{"compound": "barium strontium cadmium oxide BaSr2Cd2O5", "space_group": "C2/m, monoclinic", "method": "PBEsol", "remark": "doubtful", "hole effective mass mh* harmonically averaged over directions [m₀]": 1.461}
{"compound": "Fr2K2OBrCl", "space_group": "I4mm, tetragonal", "method": "r2SCAN", "remark": "doubtful", "hole effective mass mh* harmonically averaged over directions [m₀]": 1.874}
{"compound": "LiTlGeF6", "space_group": "P312, trigonal", "method": "r2SCAN+rVV10", "hole effective mass mh* harmonically averaged over directions [m₀]": 1.259}
{"compound": "Sn2GeSSe5", "space_group": "P3m1", "method": "r2SCAN", "remark": "doubtful: the gap is so narrow that the bands may be inverted", "hole effective mass mh* harmonically averaged over directions [m₀]": 0.572}
{"compound": "BeCd2O3", "space_group": "Imm2", "method": "r2SCAN", "remark": "doubtful", "hole effective mass mh* harmonically averaged over directions [m₀]": 0.531}
{"compound": "GaAlN2", "space_group": "P3m1", "method": "LDA", "hole effective mass mh* harmonically averaged over directions [m₀]": 0.708}
{"compound": "AlSiTe", "space_group": "R-3m", "method": "OFR2", "hole effective mass mh* harmonically averaged over directions [m₀]": 0.357}
{"compound": "potassium rubidium bromide K3RbBr4", "space_group": "Cmmm, orthorhombic", "method": "r2SCAN", "hole effective mass mh* harmonically averaged over directions [m₀]": 1.437}
{"compound": "magnesium mercury zinc telluride MgHg2ZnTe4", "space_group": "I-42m, tetragonal", "method": "r2SCAN", "hole effective mass mh* harmonically averaged over directions [m₀]": 0.164, "highest zone-center phonon frequency of the computed cell [cm⁻¹]": 243.7}
{"compound": "Ba3Ta2O8", "space_group": "R-3m", "method": "r2SCAN", "remark": "doubtful", "hole effective mass mh* harmonically averaged over directions [m₀]": 3.488}
{"compound": "Ca4N2ClI", "space_group": "R-3m, rhombohedral", "method": "PBEsol", "hole effective mass mh* harmonically averaged over directions [m₀]": 0.571, "polycrystalline shear modulus in the Voigt-Reuss-Hill approximation [GPa]": 38.94, "VRH Young's modulus [GPa]": 95.97, "elastic stiffness constant C11 [GPa]": 127.6, "elastic stiffness constant C12 [GPa]": 36.84}
{"compound": "Nb2O2I3Br", "space_group": "P1, triclinic", "method": "HSE06+D3(BJ)", "remark": "doubtful", "hole effective mass mh* harmonically averaged over directions [m₀]": 3.055}
{"compound": "SrCdOTe", "space_group": "Cmc21", "method": "r2SCAN", "hole effective mass mh* harmonically averaged over directions [m₀]": 0.412, "highest zone-center phonon frequency of the computed cell [cm⁻¹]": 441.1}
{"compound": "CaSnTeO6", "space_group": "P312, trigonal", "method": "PBEsol", "hole effective mass mh* harmonically averaged over directions [m₀]": 3.452, "polycrystalline shear modulus in the Voigt-Reuss-Hill approximation [GPa]": 50.88, "VRH Young's modulus [GPa]": 130.8, "elastic stiffness constant C11 [GPa]": 235.6, "elastic stiffness constant C12 [GPa]": 111.9}
{"compound": "CsNaSe", "space_group": "P42/mmc", "method": "r2SCAN", "hole effective mass mh* harmonically averaged over directions [m₀]": 1.904}
{"compound": "lanthanum zirconium tantalum oxide LaZrTaO6", "space_group": "P-31c, trigonal", "method": "r2SCAN+D3(BJ)-ATM", "remark": "doubtful", "hole effective mass mh* harmonically averaged over directions [m₀]": 1.928}
{"compound": "scandium gold oxide ScAuO2", "space_group": "R-3m, rhombohedral", "method": "PBEsol", "hole effective mass mh* harmonically averaged over directions [m₀]": 0.351, "polycrystalline shear modulus in the Voigt-Reuss-Hill approximation [GPa]": 43.80, "VRH Young's modulus [GPa]": 119.8, "elastic stiffness constant C11 [GPa]": 210.8, "elastic stiffness constant C12 [GPa]": 76.67}
{"compound": "lithium yttrium rhodium arsenide LiYRhAs", "space_group": "F-43m, cubic", "method": "LDA", "hole effective mass mh* harmonically averaged over directions [m₀]": 0.292}
{"compound": "lithium zirconium iridium silicide LiZrIrSi", "space_group": "F-43m, cubic", "method": "PBEsol", "hole effective mass mh* harmonically averaged over directions [m₀]": 0.674, "polycrystalline shear modulus in the Voigt-Reuss-Hill approximation [GPa]": 79.50, "VRH Young's modulus [GPa]": 206.6, "elastic stiffness constant C11 [GPa]": 244.2, "elastic stiffness constant C12 [GPa]": 135.2}
{"compound": "Cs2SrZnBr6", "space_group": "Fm-3m", "method": "r2SCAN+rVV10", "remark": "doubtful", "hole effective mass mh* harmonically averaged over directions [m₀]": 1.305}
{"compound": "barium strontium titanium sulfide BaSrTiS4", "space_group": "P21/m, monoclinic", "method": "r2SCAN", "remark": "doubtful", "hole effective mass mh* harmonically averaged over directions [m₀]": 1.213}
{"compound": "SnPbCl4", "space_group": "P-1", "method": "LDA", "hole effective mass mh* harmonically averaged over directions [m₀]": 2.143}
{"compound": "potassium calcium tin sulfide K2CaSn2S4", "space_group": "C2/m, monoclinic", "method": "MGGAC", "hole effective mass mh* harmonically averaged over directions [m₀]": 0.904}
{"compound": "MgPb4Te4Se", "space_group": "C2/m", "method": "r2SCAN", "hole effective mass mh* harmonically averaged over directions [m₀]": 0.191, "highest zone-center phonon frequency of the computed cell [cm⁻¹]": 170.9}
{"compound": "LuTeCl", "space_group": "P4/nmm, tetragonal", "method": "PBEsol", "remark": "doubtful", "hole effective mass mh* harmonically averaged over directions [m₀]": 0.304}
{"compound": "Ba3B2Hf3O12", "space_group": "P-62m, hexagonal", "method": "r2SCAN+D3(BJ)-ATM", "remark": "doubtful", "hole effective mass mh* harmonically averaged over directions [m₀]": 2.737}
{"compound": "beryllium mercury magnesium telluride BeHgMg2Te4", "space_group": "R3m, rhombohedral", "method": "MN15-L", "hole effective mass mh* harmonically averaged over directions [m₀]": 0.269}
{"compound": "rubidium tin arsenide RbSnAs", "space_group": "R3m, rhombohedral", "method": "r2SCAN", "hole effective mass mh* harmonically averaged over directions [m₀]": 0.308}
{"compound": "BaSiTe3", "space_group": "C2/m, monoclinic", "method": "LDA", "remark": "doubtful", "hole effective mass mh* harmonically averaged over directions [m₀]": 0.735}
{"compound": "ZnGa2STe2Se", "space_group": "P1, triclinic", "method": "r2SCAN", "remark": "doubtful", "hole effective mass mh* harmonically averaged over directions [m₀]": 0.288}
{"compound": "sodium antimonite", "space_group": "C2/c, monoclinic", "method": "r2SCAN+D3(BJ)-ATM", "hole effective mass mh* harmonically averaged over directions [m₀]": 0.971}
{"compound": "Na3VS2Se2", "space_group": "Cmm2, orthorhombic", "method": "r2SCAN", "remark": "doubtful", "hole effective mass mh* harmonically averaged over directions [m₀]": 4.325}